With an optimally tuned hybrid (PBE-based, with a spin-orbit correction), we obtain for GaAlN2 in Pna21 a calculated excess of the least direct gap over the band gap, by the optimally tuned hybrid of 0.00 eV. Calculations on KNa2BiF6 in R3 with an optimally tuned hybrid (PBE-based, with a spin-orbit correction) yield a calculated excess of the least direct gap over the band gap, by the optimally tuned hybrid of 0.04 eV.